First-principles data

Calculations on HfTaAg (P4/nmm) with HSE12s yield a N(E) within ~0.4 eV of EF of 0.704 states/eV per atom.

With PBEsol, we obtain for AuGa2Se4 (P-42m) a N(E) within ~0.4 eV of EF of 0.431 states/eV per atom.

Calculations on Bi replacing Sc in BaScO3 (Pm-3m) (1 in every 8 substituted) with LDA yield a N(E) within ~0.4 eV of EF of 0.852 states/eV per atom.

With r2SCAN, we obtain for Ga replacing Pt in RhPtCu2 (P4/mmm) (1 in every 8 substituted) a N(E) within ~0.4 eV of EF of 1.193 states/eV per atom.

With HSE06, we obtain for a neutral Al vacancy defect (site 1 of 5) in InAl5P4Sb2 (P3m1) (48-atom simulation cell) a N(E) within ~0.4 eV of EF of 0.162 states/eV per atom.

With HSE06, we obtain for Al replacing Si (5-fold site) in Ca2Pt4GaSi3 (C222) (1 in every 9 substituted) a N(E) within ~0.4 eV of EF of 0.371 states/eV per atom.

Calculations on a neutral In-on-Au antisite in Au3In (Pm-3m) (32-atom simulation cell) with r²SCAN+SOC (remark: doubtful) yield a N(E) within ~0.4 eV of EF of 0.329 states/eV per atom.

With LAK, we obtain for Bi substituting for Ti (site 1 of 4) in Ti7NbN8 (R-3m) (14.3% Bi) a N(E) within ~0.4 eV of EF of 0.355 states/eV per atom.

With r²SCAN+SOC, we obtain for Ag2GeSbS4 (Pmn2_1) a N(E) within ~0.4 eV of EF of 0.114 states/eV per atom.

With SCAN, we obtain for a neutral Au vacancy in Au3Ag (P63/mmc) (24-atom cell) a N(E) within ~0.4 eV of EF of 0.260 states/eV per atom.

Calculations on A15 V3Sn (Pm-3n) with SCAN+rVV10 yield a N(E) within ~0.4 eV of EF of 1.243 states/eV per atom.

With HSE06, we obtain for Co replacing Rh (next to 2 Rh and 6 Sn) in Rh3Sn4 (R-3m) (1 in every 12 substituted) a N(E) within ~0.4 eV of EF of 0.359 states/eV per atom.

Calculations on Fe replacing Mo in Ta2Mo (C2/m) (1 in every 12 substituted) with HSE06 yield a N(E) within ~0.4 eV of EF of 0.615 states/eV per atom.

With optB88-vdW, we obtain for a neutral Zr vacancy defect (site 1 of 3) in Zr2S3 (C2/m) (30-atom simulation cell) a N(E) within ~0.4 eV of EF of 0.372 states/eV per atom.

Calculations on In6GaTe4Se3 (Cm) with LAK yield a N(E) within ~0.4 eV of EF of 0.354 states/eV per atom.

With PBEsol, we obtain for a neutral Ir-on-Co antisite in W2Ir3Co3 (P-6m2) (24-atom simulation cell) a N(E) within ~0.4 eV of EF of 0.723 states/eV per atom, a spin polarisation near the Fermi level of 2.97 % and a maximum spin magnetic moment on a single atom of 0.510 μ_B.

With MS-B86bl, we obtain for a neutral Pt vacancy (next to 4 Ni and 8 Pt) in CrPt6Ni (P4/mmm) (32-atom cell) a N(E) within ~0.4 eV of EF of 1.177 states/eV per atom, a spin polarisation near the Fermi level of 5.00 %, a net spin magnetization integrated over the cell of 15.16 μ_B and a maximum spin magnetic moment on a single atom of 2.781 μ_B.

Calculations on a neutral Pt vacancy defect (next to 3 Mo and 9 Pt) in MoPt5 (P-62m) (36-atom simulation cell) with HSE06 yield a N(E) within ~0.4 eV of EF of 0.780 states/eV per atom.

Calculations on W replacing Nb (site 2 of 2) in TaNb2N3 (Imm2) (1 in every 8 substituted) with TM yield a N(E) within ~0.4 eV of EF of 0.110 states/eV per atom.

Calculations on a neutral Al vacancy defect (site 3 of 5) in Ti3CoAl8 (P2/m) (24-atom simulation cell) with r2SCAN yield a N(E) within ~0.4 eV of EF of 0.533 states/eV per atom.

Calculations on a neutral Ge-on-Si antisite (site 3 of 5) in Sn2Si5C2Ge5 (P1) (28-atom simulation cell) with SOGGA yield a N(E) within ~0.4 eV of EF of 0.130 states/eV per atom.

Calculations on MgPd2Cu (I4/mmm) with HSEsol yield a N(E) within ~0.4 eV of EF of 0.178 states/eV per atom.

With MS-PBEl, we obtain for Mg4RhNi (P4/mmm) a N(E) within ~0.4 eV of EF of 0.401 states/eV per atom.

With r2SCAN, we obtain for Sr3Ir4Ga4 (I-42m) a N(E) within ~0.4 eV of EF of 0.528 states/eV per atom.